Simulation summary

F$_{\mathrm{N}}$ in non-crystalline Si$_4$N$_2$O$_5$ was studied in HSE (remark: this method failed its lab check in oxides; a learned potential made the glass; HSE06 spreads holes too much in silica; the carrier often lies away from the defect), where its standard deviation over sites of the transition level above valence band (+2/+1) equals 0.73 eV, its standard deviation over sites of the transition level above valence band (+1/0) equals 0.56 eV and its standard deviation over sites of the transition level above valence band (0/-1) equals 0.95 eV.

non-crystalline Hf$_{20.7}$Sr$_{15.5}$Y$_{3.6}$O$_{56}$N$_{4.2}$ was studied in r²SCAN+rVV10 (remark: a learned potential made the glass), where its Cahill-Pohl minimum thermal conductivity at 300 K equals 0.77 W/(m K), its Cahill-Pohl minimum thermal conductivity at high temperature equals 0.84 W/(m K), its longitudinal speed of sound equals 4.48 km/s and its transverse speed of sound equals 2.33 km/s.